Computed values

Formula & Case & Method & Remark & Force on the projectile [eV/Å] & Distance from the projectile to the nearest C atom [Å] & Depth of the projectile (below the host's highest atom, negative above it) [Å] & Kinetic energy of the projectile [eV] \\
\hline
free sheet of graphene & one impact of a neutral 50 eV Ar atom, incident along the normal, on a line that passes 1.10 Å from C at the top and 1.11 Å from C at the top, slab at 0 K, at the moment of the greatest force on the projectile & r2SCAN molecular dynamics & one trajectory, not a mean & 31.2 & 1.63 & -0.98 & 25.38 \\